Simulation summary

| Compound | Symmetry | Method | Shortest bond length from Li to its first coordination sphere [Å] | Maximum first-shell Li–neighbour separation r_max [Å] |
|---|---|---|---|---|
| Li₄CdN₂ | C2/m | DFT (r2SCAN) | 2.019 | 2.479 |